Simulation summary

CsZnInP2 [C2/m], (010) surface, 6.2 Å film | HSE06 | ionisation energy 3.95 eV
SnFr2I4, thin film exposing the (100) face, about 9 Å thick (on the ordered crystal's own axes), with Cl for the outermost I | HISS | calculated smallest valence-to-conduction band gap at the same k-point 2.055 eV
PtScY [P-62m, no. 189] | PBEsol | atomic volume 21.9 Å³ per atom
Mn5Ge [Cmmm, no. 65] | MACE-MPA-0 (machine-learned potential) (remark: doubtful: it relaxed to a cell whose proportions differ from the given one's by over 8%) | formation energy from the elements -0.09 eV per atom
VMo2Se5Te [Cm, no. 8] | r2SCAN (remark: doubtful: it includes the strain energy of another functional's geometry) | formation energy from the elements -0.68 eV per atom
tristrontium aluminate (Sr3Al2O6) [I4/mmm, no. 139], (101) slab, 3.7 Å film | r2SCAN | calculated smallest valence-to-conduction band gap at the same k-point 3.471 eV; vs observed: bulk Sr3Al2O6 (Pa-3): band gap = 6.3 eV
ZnCu2Au [Pmm2, no. 25], (110) slab, 4.3 Å film | HSE06 (remark: doubtful) | DOS near EF (about ±0.2 eV) 0.252 states/eV per atom
Ba3In2P4 [C2/m] | r2SCAN | atomic volume 30.0 Å³ per atom
Pt2Fe3, thin film exposing the (001) face, about 9 Å thick ({100} on the underlying cubic axes), with Ru for the outermost Fe | r2SCAN | DOS near EF (about ±0.2 eV) 0.883 states/eV per atom | electron spin polarization in an energy window around EF 4.24 % | largest atomic spin magnetic moment 3.238 μ_B
NiPdCo6 [P3m1, no. 156], (11-20) slab, 6.3 Å film | HSE06 (remark: doubtful: it includes the strain energy of another functional's geometry) | surface energy σ 1.42 J m⁻²
Pd2AsTe, thin film exposing the (11-20) face, about 8 Å thick, with S for the outermost Te | PBEsol (remark: doubtful) | DOS near EF (about ±0.2 eV) 0.461 states/eV per atom
ordered TaWS0.5Se3.5 [P3m1, no. 156], neutral missing W atom (next to 6 Se), 48-atom cell | HISS | DOS near EF (about ±0.4 eV) 0.350 states/eV per atom
Al2Ga2N3P [R3m, no. 160], Ge atom occupying an Al lattice site (3-fold site), 1 in 8 | PBEsol | substitutional energy 3.26 eV
Ti2LaBaO6 [P4/mmm, no. 123], Y atom occupying a Ba lattice site, 1 in 4 | PBEsol | DOS near EF (about ±0.4 eV) 0.309 states/eV per atom
Ni3PtSc4 [R-3m, no. 166], (11-20) slab, 4.5 Å film | MACE-MPA-0 (machine-learned potential) | surface energy σ 1.07 J m⁻²
Hg2Rh [P4/mmm, no. 123], Zn atom occupying a Hg lattice site, 1 in 16 | r2SCAN+SOC (remark: doubtful: it includes the strain energy of another functional's geometry) | substitutional energy -0.18 eV